* hexagonal ScY6Li (space group No. 187): PBE mean density of states in a window of roughly ±0.2 eV centred on E_F 1.842 states/eV per atom, shear modulus (VRH average) 15.83 GPa, VRH Young's modulus 41.65 GPa, elastic constant C11 64.26 GPa, elastic constant C12 29.45 GPa, elastic constant C13 19.93 GPa
* gray tin (Sn): PBE mean density of states in a window of roughly ±0.2 eV centred on E_F 0.091 states/eV per atom, shear modulus (VRH average) 20.15 GPa, VRH Young's modulus 50.84 GPa, elastic constant C11 54.37 GPa, elastic constant C12 26.07 GPa, elastic constant C44 25.54 GPa [measured: C11 = 69 GPa (semiconducting form), C12 = 29 GPa (diamond), C44 = 36.2 GPa (semiconducting form); Sn (β (tetragonal), I41/amd): Young's modulus = 44 GPa; Sn (β, I41/amd): shear modulus = 18 GPa]
* YAg (space group Pm-3m): PBEsol mean density of states in a window of roughly ±0.2 eV centred on E_F 0.643 states/eV per atom, average Fermi velocity 5.533 10⁵ m/s
* PtPb (space group P63/mmc): r2SCAN mean density of states in a window of roughly ±0.2 eV centred on E_F 0.458 states/eV per atom, average Fermi velocity 8.728 10⁵ m/s
* β-TiPt, at a pressure of 9 GPa: r2SCAN mean density of states in a window of roughly ±0.2 eV centred on E_F 1.286 states/eV per atom, average Fermi velocity 4.191 10⁵ m/s
* tetragonal CaMg2Pb (space group No. 123), using the SrMg2Pb cell parameters: WC mean density of states in a window of roughly ±0.2 eV centred on E_F 0.502 states/eV per atom, average Fermi velocity 6.681 10⁵ m/s
* AgCuCoSn (space group Pmm2), +1.5% shear strain between [010] and [100]: PBEsol mean density of states in a window of roughly ±0.2 eV centred on E_F 0.465 states/eV per atom, strain energy per atom 0.649 meV per atom, shear stress 0.916 GPa
* Hg3Ga3Se2STe3, ultrathin sheet: PBE (remark: doubtful) mean density of states in a window of roughly ±0.2 eV centred on E_F 0.226 states/eV per atom
* monoclinic PtNiGe2 (space group No. 11), (001)-plane biaxial strain: +0.5%: PBE mean density of states in a window of roughly ±0.2 eV centred on E_F 0.376 states/eV per atom, strain energy per atom 0.441 meV per atom, mean in-plane normal stress in the tension-positive convention 1.012 GPa
* hexagonal YNbSe2Te2 (space group No. 187), at a pressure of 6 GPa: LDA (VWN) mean density of states in a window of roughly ±0.2 eV centred on E_F 0.955 states/eV per atom
* hexagonal TaWMo2C4 (space group No. 187): r2SCAN mean density of states in a window of roughly ±0.2 eV centred on E_F 0.290 states/eV per atom
* tetragonal In4GaPAs4 (space group No. 107), under uniaxial strain of -4.5% in the [100] direction: PBE mean density of states in a window of roughly ±0.2 eV centred on E_F 0.522 states/eV per atom, strain energy per atom 9.008 meV per atom, uniaxial stress (tension positive) -2.849 GPa
* trigonal NbW2C2N (space group No. 156), (0001)-plane biaxial strain: +3%: LDA mean density of states in a window of roughly ±0.2 eV centred on E_F 0.256 states/eV per atom, strain energy per atom 46.85 meV per atom, mean in-plane normal stress in the tension-positive convention 23.12 GPa
* monoclinic TaNbCN (space group No. 8), under uniaxial strain of +2.4% in the [100] direction, other dimensions fixed: PBE mean density of states in a window of roughly ±0.2 eV centred on E_F 0.548 states/eV per atom, average Fermi velocity 3.228 10⁵ m/s, strain energy per atom 10.55 meV per atom, uniaxial stress (tension positive) 12.36 GPa
* cubic GdPtHgMg (space group No. 216): PBE mean density of states in a window of roughly ±0.2 eV centred on E_F 0.622 states/eV per atom, spin polarisation of the electronic states near the Fermi level -5.69 %, largest single-site spin moment (m_max) 6.968 μB
* Hf3TiN4 (space group Pm-3m), +2.4% uniaxial strain along [111]: r2SCAN mean density of states in a window of roughly ±0.2 eV centred on E_F 0.358 states/eV per atom
* tetragonal CrReS6 (space group No. 83): PBEsol mean density of states in a window of roughly ±0.2 eV centred on E_F 0.449 states/eV per atom
* Ti6GaBSb (space group P-6): LDA mean density of states in a window of roughly ±0.2 eV centred on E_F 0.695 states/eV per atom
* tetragonal ZrVAl6 (space group No. 123), +0.75% shear, axes [110] and [001]: PBEsol mean density of states in a window of roughly ±0.2 eV centred on E_F 0.633 states/eV per atom, spin polarisation of the electronic states near the Fermi level 31.52 %, largest single-site spin moment (m_max) 1.300 μB, strain energy per atom 0.243 meV per atom, shear stress 0.653 GPa
* RuCo3 (space group R-3m), -2% biaxial strain in the (0001) plane: PBE mean density of states in a window of roughly ±0.2 eV centred on E_F 1.304 states/eV per atom, average Fermi velocity 3.145 10⁵ m/s, spin polarisation of the electronic states near the Fermi level -33.70 %, largest single-site spin moment (m_max) 1.660 μB
* NaGaSSe (space group P3m1): vdW-DF-cx mean density of states in a window of roughly ±0.2 eV centred on E_F 0.578 states/eV per atom
* tetragonal WSi2 (space group I4/mmm), -2.4% biaxial strain in the (001) plane, other dimensions held: r2SCAN mean density of states in a window of roughly ±0.2 eV centred on E_F 0.073 states/eV per atom
* L10 PtMn, +1% equibiaxial strain in (110), other strain components zero: r2SCAN (remark: not the ground state) mean density of states in a window of roughly ±0.2 eV centred on E_F 0.263 states/eV per atom, average Fermi velocity 9.308 10⁵ m/s, spin polarisation of the electronic states near the Fermi level -9.37 %, largest single-site spin moment (m_max) 4.041 μB [measured: unstrained PtMn (P4/mmm): ordered moment = 4.3 μB (for Mn, neutron diffraction)]
* LaFeSi (space group P4/nmm): r2SCAN mean density of states in a window of roughly ±0.2 eV centred on E_F 0.906 states/eV per atom